Simulation summary

We ran PBE0-D3(BJ) on the gas-phase reaction HfCpEt3 → HfCpEt2 + Et and found that its R(Hf-C_LG) in the reactant, LG = leaving group is 2.221 Å, its Σ(Wiberg-Mayer bond orders) to the leaving ligand is 0.82, its relaxed force constant of the bond that breaks is 177 N/m, its Σq_Bader over the atoms of the leaving ligand, reactant state is -0.57 e and its vertical electronic dissociation energy (unrelaxed fragments) is 358 kJ mol⁻¹.